Computed values

We ran ωB97M-V/SMD//B3LYP-D4 on the first transition state in the aqueous oxidation of the Ge-Si bond of GeH2(OH)-SiH3 (a cluster model of SiGe) by H2O2 with F⁻ (3 further explicit waters, etchant at 1 mol/L, its parts already together, multistep oxidation; at this point: Si-O forms and 2 H transfers) and found that its Ge-Si Wiberg bond order (bond to the leaving group) is 0.97, its intrinsic atomic orbital charge on the central Ge is 0.63 e and its intrinsic atomic orbital charge on the leaving Si is 0.48 e.
We ran ωB97M-V/SMD//B3LYP-D4 on TS2 for the aqueous HO2⁻ oxidation of the Ge-Si bond in the GeH(GeH3)2-SiH3 cluster model of SiGe (3 further explicit waters, etchant at 1 mol/L, multistep oxidation; at this point: Ge-Si breaks) and found that its Ge-Si Wiberg bond order (bond to the leaving group) is 0.44 and its intrinsic atomic orbital charge on the central Ge is -0.20 e.
We ran ωB97M-V/SMD//B3LYP-D4 on the second transition state for hydrolysis of the Ge–Si bond in the SiGe cluster model Ge(SiH3)(OH)2-SiH3 in water (4 further explicit waters, in pure water, associative path; at this point: Ge-Si breaks) and found that its Ge-Si Wiberg bond order (bond to the leaving group) is 0.09, its intrinsic atomic orbital charge on the central Ge is 1.30 e and its intrinsic atomic orbital charge on the leaving Si is -0.29 e.
When the 2nd TS for Ge-Si cleavage with HF2⁻(aq) as the etching species and the Ge(OH)F2-SiH3 cluster standing in for SiGe (3 further explicit waters, etchant at 1 mol/L, associative path; at this point: Ge-F forms and H transfer) is calculated with ωB97M-V/SMD//B3LYP-D4, the Ge-Si Wiberg bond order (bond to the leaving group) is 0.89, the intrinsic atomic orbital charge on the central Ge is 1.43 e, the intrinsic atomic orbital charge on the leaving Si is 0.39 e and the Ge-F Wiberg bond order (forming bond) is 0.23.
We ran ωB97M-V/SMD//B3LYP-D4 on the third transition state in the aqueous oxidation of the Ge-Si bond of Ge(OSiH3)2(SiH3)-SiH3 (a cluster model of SiGe under its native oxide) by H2O2 (3 further explicit waters, etchant at 1 mol/L, multistep oxidation; at this point: Ge-O forms, O-O breaks and 2 H transfers) and found that its Ge-Si Wiberg bond order (bond to the leaving group) is 0.18, its intrinsic atomic orbital charge on the central Ge is 0.50 e, its intrinsic atomic orbital charge on the leaving Si is 0.93 e and its Ge-O Wiberg bond order (forming bond) is 0.07.